{"formula": "CsCl-type FeSi", "xc": "WC", "remark": "doubtful", "mean density of states in a window of roughly ±0.2 eV centred on EF [states/eV per atom]": 0.322, "average band velocity magnitude at EF [10⁵ m/s]": 1.608}
{"formula": "tetragonal AuPt5", "sg": "P4/mmm", "xc": "DFT-HSE06", "mean density of states in a window of roughly ±0.2 eV centred on EF [states/eV per atom]": 1.059, "G_VRH [GPa]": 40.43, "VRH Young's modulus [GPa]": 114.9, "single-crystal elastic constant C11 [GPa]": 340.8, "single-crystal elastic constant C12 [GPa]": 185.6, "single-crystal elastic constant C13 [GPa]": 215.7}
{"formula": "Hf5Ga2B3", "sg": "R-3m", "case": "on the lattice of Hf5Ga2C3", "xc": "DFT-PBEsol", "mean density of states in a window of roughly ±0.2 eV centred on EF [states/eV per atom]": 0.588}
{"formula": "hexagonal GaRuMg2", "sg": "P6_3/mmc", "xc": "DFT (LDA)", "mean density of states in a window of roughly ±0.2 eV centred on EF [states/eV per atom]": 0.515}
{"formula": "rhombohedral Pb5Au2", "sg": "R-3m", "case": "P = 1 GPa", "xc": "DFT (LDA)", "mean density of states in a window of roughly ±0.2 eV centred on EF [states/eV per atom]": 0.528}
{"formula": "rhombohedral In2AgNi2Co3", "sg": "R3m", "case": "with the lattice vectors of Pd3Ni2AgIn2", "xc": "DFT-PBEsol", "mean density of states in a window of roughly ±0.2 eV centred on EF [states/eV per atom]": 1.470, "spin polarization around the Fermi energy [%]": -70.00, "maximum local spin moment [μB]": 1.547}
{"formula": "rhombohedral In2O", "sg": "R-3m", "xc": "TASK", "mean density of states in a window of roughly ±0.2 eV centred on EF [states/eV per atom]": 0.170}
{"formula": "tetragonal ordered YAs0.5Sb0.5", "sg": "P4/mmm", "xc": "DFT-HSE06", "mean density of states in a window of roughly ±0.2 eV centred on EF [states/eV per atom]": 0.065}
{"formula": "trigonal FeAcO6Br", "sg": "P312", "xc": "MGGAC", "mean density of states in a window of roughly ±0.2 eV centred on EF [states/eV per atom]": 0.434, "spin polarization around the Fermi energy [%]": -0.10, "maximum local spin moment [μB]": 2.814}
{"formula": "orthorhombic CoW5", "sg": "Cmmm", "case": "[100] axis strained uniaxially by -1.5%", "xc": "BEEF-vdW", "mean density of states in a window of roughly ±0.2 eV centred on EF [states/eV per atom]": 0.811, "spin polarization around the Fermi energy [%]": -29.37, "maximum local spin moment [μB]": 1.308}
{"formula": "MoTlOF2", "sg": "P4/mmm", "xc": "LAK", "mean density of states in a window of roughly ±0.2 eV centred on EF [states/eV per atom]": 0.398, "spin polarization around the Fermi energy [%]": -21.30}
{"formula": "trigonal In4Au3Co", "sg": "P-3m1", "xc": "DFT (LDA)", "mean density of states in a window of roughly ±0.2 eV centred on EF [states/eV per atom]": 0.513}
{"formula": "tetragonal Li3SbS4", "sg": "I4/mmm", "case": "P = 1.5 GPa", "xc": "DFT-HSE06", "remark": "doubtful: the average over energy may be far from the value at the Fermi level itself, and can even change the other way", "mean density of states in a window of roughly ±0.2 eV centred on EF [states/eV per atom]": 0.222}
{"formula": "tetragonal Au3Ba2Se2Te2", "sg": "I4/mmm", "xc": "DFT-r2SCAN", "mean density of states in a window of roughly ±0.2 eV centred on EF [states/eV per atom]": 0.210}
{"formula": "CuIrBr6", "sg": "C2/m", "case": "on the lattice of CuIrCl6", "xc": "r2SCAN+D3(BJ)", "mean density of states in a window of roughly ±0.2 eV centred on EF [states/eV per atom]": 0.736}
{"formula": "trigonal ordered Sr0.25Ca0.75Cu", "sg": "P3m1", "case": "[1-100] axis strained uniaxially by +1%", "xc": "DFT-r2SCAN", "mean density of states in a window of roughly ±0.2 eV centred on EF [states/eV per atom]": 0.517, "energy difference ΔE with respect to the unstrained lattice [meV per atom]": 0.453, "uniaxial stress (+ tensile, − compressive) [GPa]": 0.532}
{"formula": "rhombohedral ZnAu2PdY4", "sg": "R-3m", "xc": "DFT-r2SCAN", "mean density of states in a window of roughly ±0.2 eV centred on EF [states/eV per atom]": 0.532}
{"formula": "Pt6AgAu", "sg": "P4/mmm", "xc": "DFT-r2SCAN", "mean density of states in a window of roughly ±0.2 eV centred on EF [states/eV per atom]": 0.880}
{"formula": "monoclinic SnIn2Ni4Sb", "sg": "Pm", "xc": "DFT-PBEsol", "mean density of states in a window of roughly ±0.2 eV centred on EF [states/eV per atom]": 0.457}
{"formula": "KBiN2", "sg": "Fd-3m", "xc": "TASK", "mean density of states in a window of roughly ±0.2 eV centred on EF [states/eV per atom]": 0.759}
{"formula": "hexagonal Bi2Hf6P", "sg": "P-62m", "case": "with the lattice vectors of Ti6Bi2P", "xc": "DFT-PBEsol", "mean density of states in a window of roughly ±0.2 eV centred on EF [states/eV per atom]": 0.739}
{"formula": "orthorhombic ordered Hf0.5Zr1.5MoSi2", "sg": "Amm2", "case": "+2% isotropic strain within the (001) plane", "xc": "DFT-r2SCAN", "mean density of states in a window of roughly ±0.2 eV centred on EF [states/eV per atom]": 0.351, "energy difference ΔE with respect to the unstrained lattice [meV per atom]": 13.74, "mean in-plane stress (negative in compression) [GPa]": 6.234}
{"formula": "tetragonal Ag3TiHf", "sg": "P4mm", "case": "with the lattice vectors of HfTiCu3", "xc": "DFT-PBEsol", "mean density of states in a window of roughly ±0.2 eV centred on EF [states/eV per atom]": 0.482, "spin polarization around the Fermi energy [%]": 0.72, "maximum local spin moment [μB]": 0.352}
{"formula": "tetragonal Zn2CoMn", "sg": "I4/mmm", "case": "P = 9 GPa", "xc": "DFT-PBEsol", "mean density of states in a window of roughly ±0.2 eV centred on EF [states/eV per atom]": 0.568, "average band velocity magnitude at EF [10⁵ m/s]": 4.260, "spin polarization around the Fermi energy [%]": -37.34, "maximum local spin moment [μB]": 3.075, "Ku [MJ/m³]": 1.269, "μ_orb of the most magnetic element [μB]": 0.015}